Simulation summary

compound	symmetry	case	method	remark	lowest phonon scattering resonance frequency (sharp or broad) from phase-shift analysis [THz]
monoclinic Ga₂O₃	-	S on the O site, 3-coordinated O site (2 octahedral Ga neighbours), q = +2, off-center S	PBEsol (partly with r2SCAN force constants) + T-matrix	not checked against measurements; the defect's scattering is probably a little low; a charged defect's resonance can depend on the cell's size	2.6
alpha-Al2O3	R-3c	As on O's site, neutral, 1 unpaired electron	PBEsol (partly with r2SCAN force constants) + T-matrix	not checked against measurements; leaves out scattering by the defect's spin or reorientation	3.2
C	Fd-3m	Ti on C's site, neutral	r2SCAN + T-matrix	not checked against measurements	7.1
4H-SiC	P63mc	Nb on Si's site, 4H polytype, quasi-cubic (k) Si site, charge +1	HSE06 (partly with r2SCAN force constants) + T-matrix	not checked against measurements; the defect's scattering is probably a little low; a charged defect's resonance can depend on the cell's size; from a small supercell, whose images affect the defect strongly	4.6
c-Si	-	Cl interstitial defect, net charge +1 e	PBEsol (partly with r2SCAN force constants) + T-matrix	not checked against measurements; from a small supercell, whose images affect the defect strongly; rough, as an atom is too loosely held to be harmonic	1.6
wurtzite InN	P63mc	C on In's site, charge +1, C relaxed off the site	PBEsol (partly with r2SCAN force constants) + T-matrix	not checked against measurements; the defect's scattering is probably a little low; a charged defect's resonance can depend on the cell's size; from a small supercell, whose images affect the defect strongly; the host's gap nearly or wholly closes in this functional	1.5
rhombohedral ZnInGaO₄	R3m	W on the Zn site, ordered structure, +4 charge state	HSE06 (partly with r2SCAN force constants) + T-matrix	not checked against measurements; the defect's scattering is probably a little low; a charged defect's resonance can depend on the cell's size; the real, disordered material conducts heat much less well	2.4
cubic MgO	Fm-3m	Sn on the Mg site, charge-neutral	HSE06 (partly with r2SCAN force constants) + T-matrix	not checked against measurements	3.8
β-Si3N4	P63/m	interstitial Li, charge +1	PBEsol (partly with r2SCAN force constants) + T-matrix	not checked against measurements; the defect's scattering is probably a little low; a charged defect's resonance can depend on the cell's size; this method makes the pure crystal's conductivity far too high; rough, as an atom is too loosely held to be harmonic	2.9
diamond-cubic Ge	Fd-3m	Cr on a lattice site, q = -1, spin state 2S = 3	HSE06 (partly with r2SCAN force constants) + T-matrix	not checked against measurements; leaves out scattering by the defect's spin or reorientation; from a small supercell, whose images affect the defect strongly	0.83
zinc-blende GaAs	F-43m	F on the As site, uncharged defect, fluorine relaxed away from the ideal site, effectively an interstitial with an adjacent vacancy	r2SCAN + T-matrix	not checked against measurements	1.8
zinc-blende BN	-	Si on the N site, net charge -1 e	PBEsol (partly with r2SCAN force constants) + T-matrix	not checked against measurements; the defect's scattering is probably a little low; a charged defect's resonance can depend on the cell's size	12
ZB InAs	-	Mg interstitial defect, net charge +2 e	HSE06 (partly with r2SCAN force constants) + T-matrix	not checked against measurements; the defect's scattering is probably a little low; a charged defect's resonance can depend on the cell's size	2.4
cubic AlAs	-	Sb on the Al site, charge-neutral	r2SCAN + T-matrix	not checked against measurements	1.4
monoclinic HfO₂	P2₁/c	Fe on the Hf site, q = -1, spin state 2S = 5	PBEsol (partly with r2SCAN force constants) + T-matrix	not checked against measurements; the defect's scattering is probably a little low; a charged defect's resonance can depend on the cell's size; leaves out scattering by the defect's spin or reorientation; the host's anharmonic force constants fit less well than usual	7.9
zinc-blende GeSi	-	Pt interstitial defect, ordered cell, neutral defect	r2SCAN + T-matrix	not checked against measurements; the real, disordered material conducts heat much less well; rough, as an atom is too loosely held to be harmonic	1.0